Calculated properties

When gaseous BCl2(iPr-amd)⁻ (doublet, anion of: dichloro(N,N'-diisopropylacetamidinato)borane) is calculated with ωB97X-D3(BJ), the largest Cl–B–N bond angle is 117 deg and the angle N-B-N is 87 deg.